Compound  Symmetry  System  Theory  Result
monoclinic ZnSiSbAs  #7  superlattice with 2/2 periodicity  DFT-HSE06  average nearest-neighbor distance around As (CN = 4) 2.440 Å; average nearest-neighbor distance around Sb (CN = 4) 2.595 Å
monoclinic InAl2NAsP  #6  superlattice with 1/1 periodicity  DFT-r2SCAN  average nearest-neighbor distance around As (CN = 4) 2.427 Å; average nearest-neighbor distance around P (CN = 4) 2.372 Å
monoclinic ordered GaP0.5Sb0.25As0.25  #8  superlattice with 1/1 periodicity  DFT-r2SCAN  average nearest-neighbor distance around As (CN = 4) 2.464 Å; average nearest-neighbor distance around Sb (CN = 4) 2.569 Å